Simulation summary

1. Bi2Hf3NbP2 in P3m1, #156, on the lattice of Hf3ZrBi2P2: HSE06 density of states within about 0.2 eV of the Fermi energy 0.292 states/eV per atom